{"compound": "AlInMgO4", "space_group": "R3m, No. 160", "method": "GGA-PBE", "remark": "doubtful: it includes the strain energy of another functional's geometry", "E_f [eV per atom]": -2.38}
{"compound": "VNb5As2", "space_group": "P-4m2, No. 115", "method": "GGA-PBEsol", "E_f [eV per atom]": -0.40}
{"compound": "GaAlIn4Sc2N8", "space_group": "Amm2, No. 38", "method": "revPBE", "remark": "doubtful: it includes the strain energy of another functional's geometry", "E_f [eV per atom]": -0.20}
{"compound": "AlGaInAs3", "space_group": "P3m1, No. 156", "method": "GGA-PBEsol", "E_f [eV per atom]": -0.29}
{"compound": "Sn2ZrPb3O9", "space_group": "Amm2, No. 38", "method": "LAK", "remark": "doubtful: it includes the strain energy of another functional's geometry", "E_f [eV per atom]": -2.13}
{"compound": "HfSnGe2O8", "space_group": "I-4", "method": "GGA-PBE", "remark": "doubtful: it includes the strain energy of another functional's geometry", "E_f [eV per atom]": -2.03}
{"compound": "ordered Hf0.75Zr0.25S2", "space_group": "P2/m, No. 10", "system": "2D sheet, 1L nanosheet", "method": "PET-MAD-S 1.6+D3(BJ) (machine-learned potential)", "E_f [eV per atom]": -1.82}
{"compound": "FeSe", "space_group": "P4/nmm", "method": "SevenNet-0 (machine-learned potential)", "remark": "doubtful: it includes the strain energy of another functional's geometry", "E_f [eV per atom]": -0.31, "experiment": "formation enthalpy = -75.3 kJ/mol, or -0.39 eV/atom (298 K)"}